Calculated properties

surface reaction CH3CH2CH* → CH3CH2C* + H* on the Si-terminated PtSi(011) surface (axes b < a < c) | harmonic transition-state theory on optB88-vdW//rev-vdW-DF2 (remark: the same calculation in rev-vdW-DF2 missed its lab check on barriers; the surface itself rearranges) | log10 of the backward rate constant in s⁻¹ (300 °C, per site at unit coverages): 2.4